r2SCAN meta-GGA run on MgTiNi2Bi2 in I-42d finished: K/G = 1.77, longitudinal wave speed cL = 4.44 km s⁻¹, transverse wave speed cT = 2.52 km s⁻¹, average elastic wave velocity vm = 2.80 km s⁻¹, ΘD = 312 K, amorphous limit of the lattice thermal conductivity = 0.74 W/(m K)